Crystal & Symmetry & Method & Result \\
\hline
LaNiAuSn2 & P4/nmm, no. 129 & r2SCAN & Vzz at the Au nucleus -14.1 ×10²¹ V/m²; Au quadrupolar asymmetry parameter ηQ 0.00; unsigned quadrupole coupling constant (QCC) of Au 186 MHz; position of the highest-frequency peak in the gold NQR spectrum 93.0 MHz \\
SrAu2ZnIn & I-4m2, no. 119 & r2SCAN & Vzz at the Au nucleus -15.4 ×10²¹ V/m²; Au quadrupolar asymmetry parameter ηQ 0.69 \\